DFT results

Crystal & Symmetry & System & Functional & Azimuthally averaged tensile surface stress [N/m] \\
\hline
GeAs$_2$Te$_4$(10-110) surface & R-3m & top layer Te, then As & r2SCAN+rVV10 & 0.0 \\